r2SCAN+U+rVV10 gives Ag2MnCl4 (Fd-3m) a magnetic moment of 0.00 μB/atom.
r2SCAN+U gives TiRbF4 (P4/mbm, no. 127) a theoretical band gap of 2.19 eV.
r2SCAN+rVV10 gives yttrium monoiodide (P-6m2, no. 187) a formation energy of -0.99 eV/atom.
As measured, Fe2La2S5 (Cmc21) has a density of 4.76 g/cm³ (directly measured density). DFT-r2SCAN gives Fe2La2S5 (Cmc21, no. 36) a density of 4.90 g/cm³, an energy above competing phases of 23 meV/atom and a cohesive energy of 5.17 eV/atom.